At the r2SCAN, from the Fermi surface level, Fe₂MnB₄ in Immm shows a mean plasma frequency of 2.68 eV.

At the HSE06 hybrid DFT level, TaCu₂RbS₄ in Pbcm shows a calculated band gap of 3.0 eV.

According to r2SCAN meta-GGA, NiSi₂P₃ in Cc has a density of 3.35 g/cm³, an energy above competing phases of 27 meV/atom, a cohesive energy of 4.32 eV/atom and a states at Fermi level of 0.39 per eV per atom.

At the HSE06 hybrid DFT level, Li₇N₂H in P-6m2 shows a calculated band gap of 2.3 eV.

According to HSE06+D3, BaSnSb2Te5 in P3m1 has a calculated least direct gap of 0.62 eV, a density of 6.46 g/cm³ and an energy above competing phases of 74 meV/atom.

According to r2SCAN meta-GGA, HfN₆ in P6₃/m has a width of the clear window above the lowest plasmon of 0.10 eV, a width of the hyperbolic range of photon energy of 0.00 eV, a chroma C* of 12, a lightness L* of 67, a redness a* of 11 and a yellowness b* of -5.

According to DFT (PBEsol), S-phase Al₂CuMg (wavelength: 532, thickness: 10) has a least plasma energy over polarisations of 5.50 eV, a reflectance at 532 nm of 72 %, a plasmonic quality −ε1/ε2 at 532 nm of 0.49, a lightness L* of 87, a redness a* of 0.00 and a yellowness b* of -6.

According to HSE06+D3, MoSe2 in P63/mmc has an energy of formation of -0.8 eV per atom. Measurements on MoSe2 (P63/mmc) find a formation enthalpy of -234.4 kJ/mol (298 K, fluorine combustion calorimetry).

At the r2SCAN meta-GGA level, YPaPt4 in I4mm shows a phonon-limited resistivity at 300 K along the best direction in r2SCAN of 8.54 μΩ cm, a ratio of the highest to the lowest resistivity by direction in r2SCAN of 2.58, a phonon-limited resistivity at 77 K by Ziman's formula in r2SCAN of 2.04 μΩ cm, a rise of the phonon-limited resistivity with temperature at 300 K in r2SCAN of 0.35 % per K, a Drude lifetime of the electrons at 300 K of 27.4 fs and a plasma energy in r2SCAN of 4.08 eV.

At the r2SCAN+rVV10 level, BiCaNaSe₃ in C2/m shows a net moment of 0.0 μB per atom.

According to r2SCAN meta-GGA, InMgSb in F-43m has a calculated least direct gap of 0.38 eV.

At the r2SCAN meta-GGA level, PdTa₃Hf₂ in P4/mmm shows a density of 15.00 g/cm³, a cohesive energy of 7.02 eV/atom and a states at Fermi level of 0.82 per eV per atom.